First-principles data

gaseous InCl(NH3)⁻, doublet, in loosely held pieces, anion of: amminechloroindium; ωB97X-D3(BJ); Hirshfeld partial charge on indium: -0.43 e; Hirshfeld partial charge on chlorine: -0.51 e; Hirshfeld N_α − N_β for the In atom: 0.92; Hirshfeld N_α − N_β for the Cl atom: 0.04
gaseous InF3(NCMe)⁻, doublet, in loosely held pieces, anion of: (acetonitrile)trifluoroindium; ωB97X-D3(BJ); Hirshfeld partial charge on indium: 0.39 e; q_Hirshfeld per F atom: -0.43 e; Hirshfeld N_α − N_β for the In atom: 0.79; Hirshfeld ρ_s per F atom: 0.07
gaseous InH2(iPr)⁺, doublet, cation of: dihydrido(isopropyl)indium; ωB97X-D3(BJ); Hirshfeld partial charge on indium: 0.74 e; Hirshfeld charge per terminal H on the central In atom: -0.06 e; q_Hirshfeld(iPr): 0.37 e; Hirshfeld N_α − N_β for the In atom: 0.17; spin population (Hirshfeld) of each terminal hydrogen attached to the central indium: 0.03; Hirshfeld spin population on the isopropyl ligand: 0.77
gaseous InOBr⁻, doublet, anion of: bromooxoindium; ωB97X-D3(BJ); Hirshfeld partial charge on indium: 0.10 e; Hirshfeld partial charge on oxygen: -0.61 e; Hirshfeld partial charge on bromine: -0.49 e; Hirshfeld N_α − N_β for the In atom: 0.37; Hirshfeld N_α − N_β for the O atom: 0.54; Hirshfeld N_α − N_β for the Br atom: 0.09
gaseous InFI2, name: fluorodiiodoindium; ωB97X-D3(BJ); Hirshfeld partial charge on indium: 0.58 e; Hirshfeld partial charge on fluorine: -0.36 e; q_Hirshfeld per I atom: -0.11 e
gaseous InF2Br⁻, doublet, anion of: bromodifluoroindium; ωB97X-D3(BJ); Hirshfeld partial charge on indium: 0.30 e; q_Hirshfeld per F atom: -0.45 e; Hirshfeld partial charge on bromine: -0.41 e; Hirshfeld N_α − N_β for the In atom: 0.72; Hirshfeld ρ_s per F atom: 0.07; Hirshfeld N_α − N_β for the Br atom: 0.13
gaseous InH2(tBu), name: (tert-butyl)dihydridoindium; ωB97X-D3(BJ); Hirshfeld partial charge on indium: 0.46 e; Hirshfeld charge per terminal H on the central In atom: -0.16 e; t-butyl Hirshfeld charge: -0.14 e
gaseous InMe(CF3), name: methyl(trifluoromethyl)indium; ωB97X-D3(BJ); Hirshfeld partial charge on indium: 0.44 e; Hirshfeld charge on the CH₃ ligand: -0.15 e; total Hirshfeld charge of the CF₃ fragment: -0.29 e; Hirshfeld N_α − N_β for the In atom: 0.68; CH3 spin population (Hirshfeld): 0.18; Hirshfeld spin density on the CF3 group: 0.14
gaseous InMe(NCO), name: (isocyanato)(methyl)indium; ωB97X-D3(BJ); Hirshfeld partial charge on indium: 0.53 e; Hirshfeld charge on the CH₃ ligand: -0.11 e; Hirshfeld charge on the isocyanato ligand: -0.42 e; Hirshfeld N_α − N_β for the In atom: 0.66; CH3 spin population (Hirshfeld): 0.26; Hirshfeld spin population on the isocyanato ligand: 0.09
gaseous InCl2(OCH2CF3)⁺, doublet, cation of: dichloro(2,2,2-trifluoroethoxo)indium; ωB97X-D3(BJ); Hirshfeld partial charge on indium: 0.78 e; q_Hirshfeld per Cl atom: -0.10 e; Hirshfeld charge on the 2,2,2-trifluoroethoxo ligand: 0.42 e; Hirshfeld N_α − N_β for the In atom: 0.01; Hirshfeld ρ_s per Cl atom: 0.01; Hirshfeld spin population on the 2,2,2-trifluoroethoxo ligand: 0.98
gaseous In(CH2Ph)Cl2⁻, doublet, anion of: (benzyl)dichloroindium; ωB97X-D3(BJ); Hirshfeld partial charge on indium: 0.24 e; Hirshfeld charge on the benzyl ligand: -0.37 e; lowest Cl Hirshfeld atomic charge: -0.45 e; highest net charge on an individual chlorine atom from Hirshfeld population analysis: -0.43 e; Hirshfeld N_α − N_β for the In atom: 0.67; Hirshfeld spin population on the benzyl ligand: 0.18
gaseous InH2Cl, name: chlorodihydridoindium; ωB97X-D3(BJ); Hirshfeld partial charge on indium: 0.54 e; q_Hirshfeld per H atom: -0.12 e; Hirshfeld partial charge on chlorine: -0.31 e
gaseous InMe(acac), name: (acetylacetonato)(methyl)indium; ωB97X-D3(BJ); Hirshfeld partial charge on indium: 0.40 e; Hirshfeld charge on the CH₃ ligand: -0.15 e; net Hirshfeld charge on the acetylacetonato ligand: -0.26 e; Hirshfeld N_α − N_β for the In atom: 0.71; CH3 spin population (Hirshfeld): 0.21; Hirshfeld spin population on the acetylacetonato ligand: 0.08
gaseous In(OiPr)⁻, doublet, anion of: isopropoxoindium; ωB97X-D3(BJ); Hirshfeld partial charge on indium: -0.42 e; net charge on the O-i-Pr group from Hirshfeld population analysis: -0.58 e; Hirshfeld N_α − N_β for the In atom: 0.91; net spin on the OCH(CH₃)₂ ligand by Hirshfeld partitioning: 0.09
gaseous InF, name: indium monofluoride; ωB97X-D3(BJ); Hirshfeld partial charge on indium: 0.42 e; Hirshfeld partial charge on fluorine: -0.42 e
gaseous InCl2(NSi2H6)⁺, doublet, cation of: dichloro(disilylamido)indium; ωB97X-D3(BJ) (remark: the ion is at best metastable); Hirshfeld partial charge on indium: 0.79 e; q_Hirshfeld per Cl atom: -0.12 e; Hirshfeld charge on the disilylamido ligand: 0.46 e; Hirshfeld N_α − N_β for the In atom: 0.03; Hirshfeld ρ_s per Cl atom: 0.00; Hirshfeld spin population on the disilylamido ligand: 0.98
gaseous InCl(OEt)⁺, singlet, cation of: chloro(ethoxo)indium; ωB97X-D3(BJ) (remark: the ion is at best metastable); Hirshfeld partial charge on indium: 1.02 e; Hirshfeld partial charge on chlorine: -0.04 e; Hirshfeld charge on the ethoxy ligand: 0.02 e
gaseous InMe(NMe2)2⁻, doublet, anion of: bis(dimethylamido)(methyl)indium; ωB97X-D3(BJ); Hirshfeld partial charge on indium: 0.23 e; Hirshfeld charge on the CH₃ ligand: -0.32 e; Hirshfeld fragment charge of each dimethylamide ligand: -0.46 e; Hirshfeld N_α − N_β for the In atom: 0.66; CH3 spin population (Hirshfeld): 0.11; net Hirshfeld spin per N(CH3)2 fragment: 0.12
gaseous InCl3(CO)⁻, doublet, anion of: carbonyltrichloroindium; ωB97X-D3(BJ) (remark: the ion is at best metastable); Hirshfeld partial charge on indium: 0.44 e; q_Hirshfeld per Cl atom: -0.38 e; Hirshfeld charge on the CO ligand: -0.30 e; Hirshfeld N_α − N_β for the In atom: 0.23; Hirshfeld ρ_s per Cl atom: 0.06; Hirshfeld ρ_s(CO ligand): 0.65
gaseous InMe(NEtMe), name: (ethylmethylamido)(methyl)indium; ωB97X-D3(BJ); Hirshfeld partial charge on indium: 0.39 e; Hirshfeld charge on the CH₃ ligand: -0.16 e; Hirshfeld fragment charge q(NEtMe): -0.23 e; Hirshfeld N_α − N_β for the In atom: 0.69; CH3 spin population (Hirshfeld): 0.20; Hirshfeld fragment spin of the N-ethyl-N-methylamido moiety: 0.11
gaseous In(CF3)⁺, doublet, cation of: (trifluoromethyl)indium; ωB97X-D3(BJ); Hirshfeld partial charge on indium: 0.83 e; total Hirshfeld charge of the CF₃ fragment: 0.17 e; Hirshfeld N_α − N_β for the In atom: 0.19; Hirshfeld spin density on the CF3 group: 0.81
gaseous In(dmae)⁺, doublet, cation of: (2-dimethylaminoethoxo)indium; ωB97X-D3(BJ); Hirshfeld partial charge on indium: 0.75 e; Hirshfeld charge on the 2-dimethylaminoethoxo ligand: 0.25 e; Hirshfeld N_α − N_β for the In atom: 0.69; Hirshfeld spin population on the 2-dimethylaminoethoxo ligand: 0.31
gaseous InMe(NEtMe)⁻, singlet, anion of: (ethylmethylamido)(methyl)indium; ωB97X-D3(BJ); Hirshfeld partial charge on indium: -0.09 e; Hirshfeld charge on the CH₃ ligand: -0.40 e; Hirshfeld fragment charge q(NEtMe): -0.51 e
gaseous InH(NMe2)⁻, singlet, anion of: (dimethylamido)hydridoindium; ωB97X-D3(BJ); Hirshfeld partial charge on indium: -0.19 e; Hirshfeld atomic charge of the terminal H on the In centre: -0.28 e; Hirshfeld charge of the dimethylamido group: -0.53 e
gaseous In(CF3)3⁺, doublet, cation of: tris(trifluoromethyl)indium; ωB97X-D3(BJ); Hirshfeld partial charge on indium: 0.74 e; least positive Hirshfeld charge on one trifluoromethyl ligand: 0.00 e; most positive Hirshfeld charge on one trifluoromethyl ligand: 0.26 e; Hirshfeld N_α − N_β for the In atom: 0.12; lowest Hirshfeld spin population on one trifluoromethyl ligand: 0.04; highest Hirshfeld spin population on one trifluoromethyl ligand: 0.80
gaseous InBrI⁻, singlet, anion of: bromoiodoindium; ωB97X-D3(BJ); Hirshfeld partial charge on indium: 0.00 e; Hirshfeld partial charge on bromine: -0.50 e; Hirshfeld partial charge on iodine: -0.50 e
gaseous InF3(NHMe2), name: (dimethylamine)trifluoroindium; ωB97X-D3(BJ); Hirshfeld partial charge on indium: 0.76 e; q_Hirshfeld per F atom: -0.37 e; Hirshfeld charge on the dimethylamine ligand: 0.36 e
gaseous In(OAc)⁻, doublet, anion of: (acetato)indium; ωB97X-D3(BJ); Hirshfeld partial charge on indium: -0.36 e; Hirshfeld charge on the acetato ligand: -0.64 e; Hirshfeld N_α − N_β for the In atom: 0.94; Hirshfeld spin population on the acetato ligand: 0.06
gaseous In(C5Me5)Me2⁺, doublet, cation of: dimethyl(pentamethylcyclopentadienyl)indium; ωB97X-D3(BJ); Hirshfeld partial charge on indium: 0.65 e; Hirshfeld charge on the pentamethylcyclopentadienyl ligand: 0.50 e; minimum Hirshfeld partial charge on any one CH3 ligand: -0.08 e; most positive methyl ligand charge (Hirshfeld): -0.07 e; Hirshfeld N_α − N_β for the In atom: 0.03; Hirshfeld spin population on the pentamethylcyclopentadienyl ligand: 0.93
gaseous InCpMe2⁻, doublet, rearranged, anion of: (cyclopentadienyl)dimethylindium; ωB97X-D3(BJ); Hirshfeld partial charge on indium: 0.23 e; Hirshfeld N_α − N_β for the In atom: 0.69
gaseous In(MeCp)Me, name: methyl(methylcyclopentadienyl)indium; ωB97X-D3(BJ); Hirshfeld partial charge on indium: 0.34 e; q_Hirshfeld(MeCp): -0.21 e; Hirshfeld charge on the CH₃ ligand: -0.13 e; Hirshfeld N_α − N_β for the In atom: 0.51; MeCp spin population (Hirshfeld): 0.16; CH3 spin population (Hirshfeld): 0.33
gaseous InClI⁻, singlet, anion of: chloroiodoindium; ωB97X-D3(BJ); Hirshfeld partial charge on indium: 0.01 e; Hirshfeld partial charge on chlorine: -0.50 e; Hirshfeld partial charge on iodine: -0.51 e